Calculations on magnesium boron nitride (Mg3BN3) in P63/mmc with r²SCAN yield a depth of the self-trapped hole's level of 0.84 eV and a hole self-trapping energy of 0.23 eV.

With r²SCAN+rVV10, we obtain for orthorhombic perovskite calcium zirconate an elongation of the equilibrium shape of 1.034, a flatness of the equilibrium shape of 1.01, a share of the equilibrium shape on its main form of face of 42 %, a mean surface energy of the equilibrium shape of 1.55 J/m², a formation energy of a 5 nm particle of -3.493 eV per atom and a sphericity of the equilibrium shape of 0.94.

With HSE, we obtain for CsHf2(AsO4)3 in R-3c a calculated band gap of 6.54 eV.

With r²SCAN+U, we obtain for Zn4Ni5Te3O18 in C2/c a bulk modulus of 154 GPa.

With r²SCAN, we obtain for AgZnAl2 in R3m (partner: Al(111), face: (1 0 4)) a work of adhesion to Al(111) by r2SCAN of 1.63 J/m² and a wetting ratio with Al(111) by r2SCAN of 0.86.

With r²SCANh, we obtain for Zn8Ge8MoTe7O48 in P312 a calculated band gap of 3.86 eV.

With HSE06 with spin-orbit coupling where it matters, at 300 K, we obtain for PrPaO4 in I41/amd (remark: without spin-orbit coupling) a density-of-states mass of the electrons in HSE06 of 5.34 mₑ.

With HSE, we obtain for Hf3SnO8 in P2 a calculated least direct gap of 5.63 eV.

With r²SCAN, we obtain for the (10-10) surface of HfWN2 in P-6m2 a surface energy of 2.16 J/m2.

Calculations on Zn2SbI in I-42d with HSE yield a calculated band gap of 2.06 eV.

With r²SCAN+rVV10, we obtain for the Cs3HTe2(010) surface in P21/c an ionization energy of 3.53 eV.

Calculations on Mg2Co3Si in P63/mmc with r²SCAN yield a largest atomic moment of 1.67 μB, a magnetisation of 0.02 T, a size of the spin polarisation at Fermi level of 28 % and a lead of parallel spins over the best other order of -19 meV per magnetic atom.

With r²SCAN, we obtain for the Ca7ZnSc16Se32(22-1) surface in C2/m a surface energy of 0.41 J/m2.

With r²SCANh, we obtain for Ag16Hg7PdGe8S32 in P1 a calculated band gap of 0.98 eV.

Calculations on La3ScO6 in R-3 with r²SCAN yield a shear modulus of 45 GPa and a Young's modulus of 122 GPa.

Calculations on Ba2DyCu2CoO7 in Pmmm with r²SCAN yield a bulk modulus of 118 GPa.

Calculations on barium metaniobate (BaNb2O6) in Pbam with r²SCAN yield a shear modulus of 55 GPa and a Young's modulus of 144 GPa.

Calculations on GeAs4Se7 in P-3m1 with r²SCAN+rVV10 yield a density of 5.60 g/cm³, an energy above competing phases of 59 meV/atom and a cohesive energy of 3.05 eV/atom.

Calculations on Y3U2O10 in C2/m with r²SCAN+U yield an energy of formation of -3.75 eV/atom.

With r²SCAN+rVV10, we obtain for Ir3S8 in R-3 a largest atomic moment of 0.21 μB, a magnetisation of 0.00 T and a lead of parallel spins over the best other order of -17 meV per magnetic atom.

Calculations on Ag16ZnB15Se32 in I-4 with r²SCANh yield a volume of 19.3 Å³/atom.

Calculations on KZr2Te6 in Amm2 with r²SCAN+rVV10 yield a net moment of 0.00 μB/atom.

Calculations on La4Sn5Si2 in Pmm2 with r²SCAN yield a density of 6.41 g/cm³, an energy above competing phases of 73 meV/atom, a cohesive energy of 4.46 eV/atom and a states at Fermi level of 0.44 per eV per atom.

Calculations on Hg5SeS4 in P3m1 with r²SCAN+rVV10 yield a bulk modulus of 59 GPa.